- K3Bi3ZrS8 (potassium bismuth zirconium sulfide) (space group R-3m, #166): r2SCAN+rVV10 hole effective mass m_h* in the (001) plane 0.68 m_e, m_h* (∥ c) 9.8 m_e